ZnInGaTe2Se2 in P1, holes | r²SCAN+SOC | highest power factor over relaxation time (300 K): 7.6 ×10¹⁰ W/(m K² s) | highest power factor over relaxation time (600 K): 24 ×10¹⁰ W/(m K² s) | highest power factor over relaxation time (900 K): 39 ×10¹⁰ W/(m K² s)
AlCaPO in Pmc2_1 | r2SCAN | strongest Raman line: 384 cm-1 | strongest Raman line percent of area: 27 | strongest Raman line efficiency: 170 ×10⁻⁹ per cm per sr | total Raman efficiency: 620 ×10⁻⁹ per cm per sr | mean electronic permittivity: 4.98
cementite-type Pd3P | r2SCAN | nearest neighbours (Pd–P): 2.31 Å
Mg2TeO5 in C2/c | r2SCAN | rms displacement along one axis at 0 K (Mg): 0.050 Å | rms displacement along one axis at 0 K (Te): 0.028 Å | rms displacement along one axis at 0 K (O): 0.053 Å
ZrCr2O8 in P-3m1 | r²SCAN+rVV10 | energy above hull: 0.0 meV/atom | cohesive energy: 5.59 eV/atom | density: 3.57 g/cm³
Ba2MnO3 in C2/c, at 300 K | r²SCAN+U | median free path (heat carriers): 31 nm | median speed (heat carriers): 2.3 km/s | median lifetime (heat carriers): 8.7 ps
BaPt(PO4)2 in C2/m | r2SCAN | energy of formation: -2.22 eV per atom
As2SeS2 in P21/c, at 300 K | r²SCAN+rVV10 | median speed (heat carriers along the best direction): 1.6 km/s | median lifetime (heat carriers along the best direction): 15 ps